Calculated properties

Rb2BaCd2SeS3 (Cm) was studied in DFT-HSE06, where its calculated band gap equals 2.47 eV.

Within DFT-HSE06, the (11-20) surface plane of LaAu2In intermetallic (P63/mmc) (12.0 Å thick) is found to have a work function of 3.70 eV.

Ta substituting for V in Rb2VAs2 (Ibam) (1 in 6) was studied in MACE-MPA-0 (machine-learned potential), where its substitution energy equals -0.10 eV.

Within PBEsol+DMFT, Zn substituting for Al (site 1 of 2) in MgFeRh4Al2 (P4/mmm) (1 in 8) is found to have a largest lasting moment of a d shell in the paramagnet of 2.973 μB and a largest instantaneous moment of a d shell of 3.109 μB.